DFT results

| formula | symmetry | functional | electron effective mass m* [m₀] |
|---|---|---|---|
| thallium monofluoride | No. 57 | r2SCAN meta-GGA | 0.49 |
| AgCsO2 | No. 63 | r2SCAN meta-GGA | 2.28 |
| LiNaPdS2 | No. 44 | r2SCAN meta-GGA | 0.54 |
| LiSbSr | No. 187 | r2SCAN meta-GGA | 0.69 |